{"formula": "ThOI2", "sg": "No. 160", "case": "neutral vacant iodine site (Vac_I) (site 2 of 2), 28-atom supercell", "xc": "rVV10", "remark": "doubtful", "net magnetic moment of the simulation cell (spin only) [Bohr magnetons]": 0.249, "maximum site-projected spin moment [Bohr magnetons]": 0.029}
{"formula": "NbCl2BrI", "sg": "No. 71", "case": "neutral vacant iodine site (Vac_I), 30-atom supercell", "xc": "r2SCAN+rVV10", "net magnetic moment of the simulation cell (spin only) [Bohr magnetons]": 1, "maximum site-projected spin moment [Bohr magnetons]": 0.162}
{"formula": "SnGeSe2", "case": "neutral Ge vacancy (site 1 of 2) in a sheet, 32-atom cell", "xc": "HISS", "remark": "doubtful", "net magnetic moment of the simulation cell (spin only) [Bohr magnetons]": 2}
{"formula": "NiWO4", "sg": "No. 13", "case": "ruthenium substitutional on nickel (Ru_Ni), 1 of 4 replaced", "xc": "DFT-PBEsol", "remark": "not the ground state", "net magnetic moment of the simulation cell (spin only) [Bohr magnetons]": 6, "maximum site-projected spin moment [Bohr magnetons]": 1.454}
{"formula": "Al2SnO5", "sg": "Cmcm", "case": "neutral Sn vacancy, 48-atom cell", "xc": "DFT-HSE06", "remark": "doubtful: two programs disagree under PBEsol", "net magnetic moment of the simulation cell (spin only) [Bohr magnetons]": 4, "maximum site-projected spin moment [Bohr magnetons]": 0.829}
{"formula": "2H-BaNiO3", "sg": "No. 194", "case": "rhodium substitutional on nickel (Rh_Ni), 1 of 6 replaced", "xc": "DFT-PBEsol", "remark": "doubtful: the cell isn't fully relaxed", "net magnetic moment of the simulation cell (spin only) [Bohr magnetons]": 1, "maximum site-projected spin moment [Bohr magnetons]": 0.492}
{"formula": "MgMoN2", "sg": "No. 194", "case": "manganese substitutional on magnesium (Mn_Mg), doped with 5.56% manganese", "xc": "DFT-r2SCAN", "net magnetic moment of the simulation cell (spin only) [Bohr magnetons]": 5, "maximum site-projected spin moment [Bohr magnetons]": 4.110}
{"formula": "InAl2P3", "sg": "No. 156", "case": "germanium substitutional on aluminum (Ge_Al) (site 4 of 4), 1 of 16 replaced", "xc": "SCAN+rVV10", "remark": "doubtful: the moment doesn't fit the electron count, so bands are partly filled on this k-mesh", "net magnetic moment of the simulation cell (spin only) [Bohr magnetons]": 0.556, "maximum site-projected spin moment [Bohr magnetons]": 0.076}
{"formula": "NaAgC2N2", "sg": "R-3m", "case": "Cd substituting for Ag, 1 in 4", "xc": "MN15-L", "remark": "doubtful", "net magnetic moment of the simulation cell (spin only) [Bohr magnetons]": 1}
{"formula": "M-fergusonite LuNbO4", "case": "manganese substitutional on niobium (Mn_Nb), 1 of 4 replaced", "xc": "DFT-r2SCAN", "net magnetic moment of the simulation cell (spin only) [Bohr magnetons]": 2, "maximum site-projected spin moment [Bohr magnetons]": 1.617}
{"formula": "cobaltkieserite (H2CoSO5)", "case": "nitrogen substitutional on oxygen (N_O) (next to 1 H and 1 S), doped with 10% nitrogen", "xc": "OFR2", "remark": "doubtful: the moment doesn't fit the electron count, so bands are partly filled on this k-mesh", "net magnetic moment of the simulation cell (spin only) [Bohr magnetons]": 6.36, "maximum site-projected spin moment [Bohr magnetons]": 2.783}
{"formula": "HfVS4", "sg": "No. 164", "case": "gallium substitutional on vanadium (Ga_V), 1 of 6 replaced", "xc": "HSEsol", "net magnetic moment of the simulation cell (spin only) [Bohr magnetons]": 4, "maximum site-projected spin moment [Bohr magnetons]": 1.152}